First-principles data

c-elemental silicon, In-vacancy complex, total magnetic moment 0 μB for q = +1 and 1 μB for q = 0 | HISS (remark: it has rearranged away from the named sites; such barriers missed their lab check, and real ones can be far lower) | classical hole-capture energy barrier from the crossing of the configuration-coordinate curves, initial charge 0: 1.10 eV | E_b (Marcus), hole capture, q = 0: 1.03 eV
beta-trisilicon tetranitride, N-site P, N site with Si coordination number 3 and average bond distance 1.74 Å, supercell moment 1 μB for charge -1, 0 μB for charge -2, metastable atomic arrangement for charge -2 | HISS (remark: one charge is never the lowest (negative U); such barriers missed their lab check, and real ones can be far lower) | classical barrier to electron trapping by the defect in charge state -1, from configuration-coordinate curves: 0.14 eV | Marcus barrier for electron capture in charge state -1: 0.14 eV | E_b (Marcus), hole capture, q = -2: 2.39 eV
wurtzite gallium(III) nitride in P63mc, Ga-site K, total magnetic moment 0 μB for q = +2 and 1 μB for q = +1 | HISS (remark: the spin is unsure; may be a broken-symmetry spin state; such barriers missed their lab check, and real ones can be far lower) | classical hole-capture energy barrier from the crossing of the configuration-coordinate curves, initial charge +1: 0.00 eV | E_b (Marcus), hole capture, q = +1: 0.00 eV
α-quartz silicon dioxide in P3221, Si-site Zn, total magnetic moment 2 μB for q = +2 and 1 μB for q = +1 | DFT (r2SCAN) (remark: it has rearranged away from the named sites; the same atoms are lower as another defect; the spin is unsure; the carrier changes its orbital on the way; one charge would lose its carrier to a band; from an extrapolated curve; such barriers missed their lab check, and real ones can be far lower) | classical hole-capture energy barrier from the crossing of the configuration-coordinate curves, initial charge +1: 0.74 eV | E_b (Marcus), hole capture, q = +1: 0.72 eV
monoclinic hafnium dioxide in P21/c, O-site N, O site with Hf coordination number 3 and average bond distance 2.08 Å, supercell moment 1 μB for charge +4, 0 μB for charge +3, metastable atomic arrangement for charge +4 | hybrid DFT (HSE06) (remark: it has rearranged away from the named sites; one charge is never the lowest (negative U); such barriers missed their lab check, and real ones can be far lower) | classical barrier to electron trapping by the defect in charge state +4, from configuration-coordinate curves: 2.32 eV | Marcus barrier for electron capture in charge state +4: 1.82 eV
monoclinic zirconium oxide, Zr-site Si, total magnetic moment 1 μB for q = -1 and 0 μB for q = -2 | hybrid DFT (HSE06) (remark: such barriers missed their lab check, and real ones can be far lower) | classical barrier to electron trapping by the defect in charge state -1, from configuration-coordinate curves: 0.08 eV | Marcus barrier for electron capture in charge state -1: 0.09 eV
4H-carborundum, carbon divacancy, both on k sites of C, spin moment 1 μB in charge state -1 and 0 μB in charge state -2 | DFT (r2SCAN) (remark: such barriers missed their lab check, and real ones can be far lower) | classical barrier to electron trapping by the defect in charge state -1, from configuration-coordinate curves: 0.03 eV | Marcus barrier for electron capture in charge state -1: 0.02 eV
indium gallium zinc oxide in P2/m, Ga-site Rh, ordered cations, spin moment of 2 μB in the 0 charge state and 1 μB in the -1 charge state | HISS (remark: such barriers missed their lab check, and real ones can be far lower) | classical barrier to electron trapping by the defect in charge state 0, from configuration-coordinate curves: 0.03 eV | Marcus barrier for electron capture in charge state 0: 0.03 eV | E_b (Marcus), hole capture, q = -1: 1.12 eV